Computed values

Q: What does DFT-r2SCAN give for an O atom (bonded to 1 Ga and 3 Zn; 3.68 Å from the defect) at interstitial H (charge -1; as a hydroxyl; nearest metals Zn at 2.4 Å, Zn at 2.4 Å, Zn at 2.4 Å, Ga at 2.9 Å and Zn at 2.9 Å) in amorphous Ga-Zn-O with Ga:Zn = 1:5 (remark: not checked against measurements; a learned potential made the glass; metals trap two of the electrons, and in HSE06 such forms are almost never as stable as charge +1; without the cell's charged background, about 0.2 eV higher per unit of positive charge; with the core hole its sign may differ)?
A: The initial-state contribution to the O 1s binding energy shift from the average over O atoms in the defect-free film is 0.10 eV and the initial-state O 1s core-level binding energy shift relative to the same atom in the defect-free structure is -0.47 eV.

Task: estimate the r²SCAN ΔSCF on HSE06 geometries result for an O atom (bonded to 2 Si at 1.65 to 1.71 Å with an angle of 142°; 2.9 Å from the defect's centre; 1.2 Å into the amorphous SiO2 from the Si/SiO2 interface at the channel's upper face) at a Si dangling bond (backed by three Si) (charge 0; spin moment 1 μB; 1.1 Å into the Si from the Si/SiO2 interface at the channel's upper face) in a stack of HfO2/SiO2:N/Si(001) (remark: atoms' shifts narrowly missed their lab check; one small model of the interface; the mean of any spin-split line).
Answer: O 1s XPS chemical shift from the mean line inside the amorphous SiO2 on the top face of the channel in the defect-free stack -0.71 eV

Q: What does r²SCAN on r²SCAN+rVV10 geometries give for a C atom (bonded to 3 H and C; C-C 1.52 Å; 2.9 Å above the adsorbate-free surface's top heavy atom) of intact adsorbed AlEt3 on clean (111) surface of iridium (coverage 0.98 per nm²) (remark: partly dissociated, with a bond stretched by over 18%)?
A: The ground-state Bader charge of C is -0.01 e, the Bader charge on core-ionised C, counting the hole's positive charge is -1.12 e and the increase in the adsorbate's Bader electron population with the core hole (an overestimate of the charge transfer) is 0.52.

Q: What does ωB97M-V/SMD//B3LYP-D4 give for the aqueous oxidation of the Si-Si bond of SiF3-SiH3 (a cluster model of silicon) by HO2⁻ (3 further explicit waters, etchant at 1 mol/L, multistep oxidation) (remark: this method missed its lab check; no saddle was found, so a constrained structure stands in for it)?
A: The relative electronic energy of TS1 (Si–O bond forming, separated reactants = 0) is -22.7 kJ mol⁻¹.